* gas-phase ligand exchange Ga(CH3)3 + Si(CH3)3(N(CH3)2) → Ga(N(CH3)2)(CH3)2 + Si(CH3)4: PW6B95-D3(BJ)//ωB97X-D3(BJ) (remark: not checked against measurements) activation enthalpy ΔH‡ at 298 K for the singlet pathway from isolated reactants 101.5 kJ mol⁻¹
* SiC (P6_3mc, no. 186), Ta_Si at the C-core 90° Shockley partial in the basal plane, 4H polytype, Burgers vector 1/3⟨1-100⟩, line along ⟨11-20⟩, glide plane (0001), core structure: glide set, with the single-period reconstruction, one defect per 12.3 Å of line: r2SCAN (remark: this method missed its lab check in Si) binding energy to the dislocation (positive = attractive) at a Fermi level 0.51 eV above the VBM 1.34 eV, binding energy to the dislocation (positive = attractive) at a Fermi level 2.07 eV above the VBM 3.14 eV
* AlN, nearest-neighbor Li_Al–O_N pair, charge +1, spin 1, about Cs symmetry, nucleus: N with 4 Al at 1.88 to 1.90 Å, 2.93 Å from the atom with the most spin, mean of 2 alike: r2SCAN on HSE06 geometries (remark: in a test radical the isotropic part was over 25% off the all-electron value) ¹⁴N Fermi contact hyperfine constant 1.71 MHz, dipolar hyperfine coupling T of ¹⁴N (A∥ = A_iso + 2T) 1.33 MHz
* bare Mo(110) slab, C atom (bonded to 3 H and C; one of 4 alike) of intact adsorbed SiH2(NEt2)2, θ = 0.65 nm⁻²: RPBE ΔSCF on r2SCAN+rVV10 geometries (remark: its lab check passed, but had no case like this; at best metastable, as a reacted form is lower) C 1s binding energy (referenced to the Fermi level, calibrated to one measured line) 284.76 eV
* AlAs, nearest-neighbor Si_Al–Si_Al pair, charge 0, Cs symmetry, local vibrational mode: the 3rd highest of 6 found about its light atoms, mostly of atoms other than the defect's Si and Si, in a phonon gap: r2SCAN (remark: the defect has a further local mode, which wasn't calculated) mode kinetic energy fraction on Al at 2.98 Å from the defect's Si 0.21, mode kinetic energy fraction on Al at 2.96 Å from the defect's Si 0.17, mode kinetic energy fraction on Al at 2.92 Å from the defect's Si 0.11, modal KE fraction on the defect Si with the larger d_min(Si–As) 0.06, fractional contribution of a nearby arsenic atom to the kinetic energy of the mode (greater of 2 such contributions) 0.06, fraction of the mode's kinetic energy on a nearby As atom (smaller contribution of 2 such atoms) 0.05
* fivefold-coordinated site on GaF3(01-12), ligand transfer F* + HI → I* + HF, which hands I to a top Ga atom (originally bonded to 5 F), lateral cell area of 2.01 nm²: RPBE//r2SCAN+rVV10 (remark: not checked against measurements; the product has a lower form) energy of the separated products relative to the separated reactants 0.72 eV, energy change on desorption of the gaseous product 0.21 eV
* zircon (ZrSiO4), In_Si defect, best-case growth conditions for incorporation, μ_In = -2.98 eV and μ_Si = -7.11 eV with the elemental standard states as zero: r2SCAN with HSE06 band edges (remark: not converged with the cell's size; not checked against measurements) formation energy with the Fermi level at midgap 2.55 eV
* bare Cu(111), O atom (bonded to C, and to Cu of the surface; accepting an H bond from O) of intact adsorbed 2,2,6,6-tetramethyl-3,5-heptanedione (enol), coverage 0.67 per nm²: RPBE ΔSCF on r2SCAN+rVV10 geometries (remark: its lab check passed, but had no case like this) O 1s binding energy (referenced to the Fermi level, calibrated to one measured line) 531.25 eV
* one O atom on free-standing monolayer h-BN with a four-atom hole (one N and its three neighbours) whose 6 rim atoms are replaced by O, at the penetration transition state: r2SCAN+rVV10 (remark: the top is that of leaving the landing site, not of the opening itself; changing places with one of the sheet's atoms may be far easier) d_⊥ from the sheet midplane 1.23 Å, Bader charge q on the O atom -0.05 e, local moment of O in the PAW sphere 1.54 Bohr magnetons, shortest distance from the guest O to the sheet's O 2.65 Å, minimum interatomic distance d_min between guest oxygen and the sheet's boron 2.95 Å, maximum atomic displacement Δr_max within the membrane 0.05 Å
* amorphous In-Zn oxide (In:Zn = 5:1), In atom (bonded to 5 O; to 6 O without the defect; 2.46 Å from the defect) at an O vacancy (charge +2; the missing O was bonded to 2 In and 1 Zn; nearest metals Zn at 2.1 Å, In at 2.5 Å, In at 2.5 Å, Zn at 2.6 Å and In at 3.4 Å): LAK on r2SCAN geometries (remark: such values missed their lab check, which had only other elements; a learned potential made the glass; the sign means little, as η is near 1) ¹¹⁵In nuclear quadrupole coupling constant (C_Q) -235 MHz
* aqueous Zr-O scission with HF as the etching species (Zr(OH)F2-OZr(OH)3 cluster for ZrO2), 3 additional explicit water molecules, 1 M etchant, pathway in which the metal first binds the incoming group: LC-ωPBE-D3(BJ)/SMD//B3LYP-D4 (remark: this method missed its lab check; the change with temperature is unreliable; the metal has fewer neighbors than in many solids, so may react far more easily than its film; the metal may hold too few waters; ωB97M-V's barriers on metals are below measured ones; forms with a further bridge, which can be much lower, were left out) log10 of the per-bond transition state theory rate in s⁻¹ at 80 °C in 1 M etchant 4.7
* WO3 (P2_1/c, no. 14), Zn_W defect: HSE06 (remark: this charge state isn't settled) r_min(Zn–O), charge state q = +2 1.84 Å, off-center displacement of Zn (charge state +2) 0.93 Å, r_min(Zn–O), charge state q = +1 1.85 Å, off-center displacement of Zn (charge state +1) 0.78 Å, r_min(Zn–O), charge state q = 0 1.85 Å, off-center displacement of Zn (charge state 0) 0.67 Å
* theta-Al2O3, nearest-neighbor Mg_Al–V_O pair, charge 0, spin 1/2, on the O site with 3 Al at a mean 1.83 Å and the Al site with 6 O at a mean 1.93 Å, about C1 symmetry, nucleus: Al with 5 O at 1.85 to 1.91 Å, 3.45 Å from the atom with the most spin: PBEsol on HSE06 geometries (remark: this charge is never the stable one) ²⁷Al quadrupolar coupling constant 8.57 MHz, local spin population from Voronoi analysis 0.119 electrons
* the aqueous half-reaction [TiF4(H2O)2] + e⁻ ⇌ [TiF4(H2O)2]⁻: r2SCAN-D4/SMD//B3LYP-D4 with no outer waters and a literature proton hydration energy (remark: the same calculation in ωB97M-V/SMD missed its lab check; the method's mean absolute error on like measurements is 0.26 V) standard-state reduction potential referenced to SHE -1.17 V
* hexagonal GeO2, Ni_i defect: r2SCAN with HSE06 band edges (remark: a lower state may be missing; less sure for a partly filled d or f shell; a charge may not be stable; an unsure finite-size correction; the carriers may be the host's own; the host's gap may be too narrow) (2+/3+) CTL above the VBM 0.13 eV, (2+/3+) CTL below the CBM 5.36 eV
* polar orthorhombic (Pca21) Hf0.5Zr0.5O2 with Al on 6.25% of the cation sites and P on 6.25% of the cation sites, stress-free, one quasi-random Hf14Zr14Al2P2O64 cell, single domain, axis 1 the long one and 3 along the polarization as counted from fluorite: r2SCAN+rVV10 (remark: not checked against measurements) C11 305 GPa, C22 329 GPa, C33 340 GPa, C23 134 GPa, C13 109 GPa, C12 117 GPa
* baddeleyite (ZrO2), Sc_Zr defect, charge 0, spin 1/2, about C1 symmetry, nucleus: Zr with 7 O at 2.05 to 2.26 Å, 2.26 Å from the atom with the most spin: HSE06 (remark: a lower, rearranged state exists) ⁹¹Zr nuclear quadrupole coupling constant (NQCC) -29.8 MHz, nuclear quadrupole coupling asymmetry η 0.61, local spin population from Voronoi analysis -0.013 electrons, integrated s spin density inside the atomic PAW sphere -0.002 electrons, p-orbital spin population in the atom's PAW sphere -0.001 electrons, d-orbital spin population in the atom's PAW sphere -0.009 electrons
* (101) face of low-cristobalite SiO2 carrying 4.9 F atoms per nm², one impact of a neutral 50 eV Ar atom, perpendicular impact on a slab at 0 K, lateral offsets of 0.67 Å from F lying 0.9 Å above the uppermost host atom and 1.21 Å from Si lying 0.6 Å below it, depth positive below that atom: r2SCAN molecular dynamics (remark: one trajectory, not a mean) projectile depth position (t = 0.8 fs) -4.07 Å, projectile depth position (t = 5 fs) -3.42 Å, projectile depth position (t = 9.2 fs) -2.77 Å, projectile depth position (t = 13.4 fs) -2.15 Å, projectile depth position (t = 16.1 fs) -1.82 Å, projectile depth position (t = 19.2 fs) -1.51 Å
* short-circuited Mo(110)/HfO2(001)/Mo(110) capacitor with a polar Pca2_1 film, 8 cation planes thick, bcc Mo strained to fit the film, abrupt single-domain model, polarization counted from cubic fluorite, with 1/2 O removed for each outermost cation at its top interface, polarized away from the top interface: RPBE on r2SCAN+rVV10 geometries (remark: not checked against measurements) change in electron barrier height at the top interface relative to the stoichiometric interface -0.22 eV
* gas-phase formation of B(CH3)3 and Al(CH3)2Cl from BCl(CH3)2 and Al(CH3)3 via ligand exchange: PW6B95-D3(BJ)//ωB97X-D3(BJ) (remark: not checked against measurements) activation enthalpy ΔH‡ at 298 K for the singlet pathway from isolated reactants -24.3 kJ mol⁻¹
* Ir (Fm-3m, no. 225), cleavage fracture on a (111) plane decorated with Y_Ir substitutional defects, Y areal density 3.91 nm⁻², i.e. 1 per 4 in-plane primitive cells, uncharged cell, interlayer spacing 2.22 Å at the cut: r2SCAN unrelaxed separation energy at an opening displacement of 0.25 Å 0.465 J m-2, unrelaxed separation energy at an opening displacement of 0.45 Å 1.158 J m-2, unrelaxed separation energy at an opening displacement of 0.65 Å 1.873 J m-2, unrelaxed separation energy at an opening displacement of 0.9 Å 2.654 J m-2, unrelaxed separation energy at an opening displacement of 1.4 Å 3.705 J m-2, unrelaxed separation energy at an opening displacement of 2.2 Å 4.414 J m-2
* Sn diffusion along the coincidence interface of Cu(111) with bcc Ta(110), commensurate 14:10 supercell, rotated 10.2°, with Ta strained 3.1%/-2.7%: RPBE (remark: the same calculation in r2SCAN missed its lab check; an idealized interface; may depend on the cell's width) energy barrier for migration along [-101] of the pair formed by Sn on a Cu site and a Cu vacancy 1.08 eV, energy barrier for migration along [1-21] of the pair formed by Sn on a Cu site and a Cu vacancy 1.08 eV
* a-InGaZnO (In:Ga:Zn = 2:3:1), In atom (neighbours O at 2.09, 2.12, 2.15, 2.18, 2.32 and 2.36 Å; nearest metal In at 2.99 Å; 4.01 Å from the defect) at an O vacancy with one H 3.0 Å away (charge 0; as H on metal; the missing O was bonded to 2 In, 1 Ga and 1 Zn; the metals nearest to the vacant site are In at 1.9 Å, In at 2.0 Å, In at 2.6 Å, In at 2.9 Å and In at 3.4 Å): LAK on r2SCAN geometries (remark: a learned potential made the glass; the structure isn't a minimum in HSE06; this form is never the stable one in HSE06) local s spin magnetization inside the PAW sphere 0.002 electrons, p-orbital spin population in the atom's PAW sphere 0.000 electrons, d-orbital spin population in the atom's PAW sphere 0.000 electrons
* SiH3N(CH3)2 adsorbed on the Si-terminated Mo3Si(110) surface pre-covered by 17.7 Mo nm⁻², simulation cell of 1.35 nm² in the surface plane: optB88-vdW//rev-vdW-DF2 (remark: the same calculation in rev-vdW-DF2 missed its lab check on clean surfaces; it may split as it lands) adsorption energy E_ads (negative = bound) -3.39 eV, ΔE_ads relative to the clean surface (positive = weaker adsorption) -1.29 eV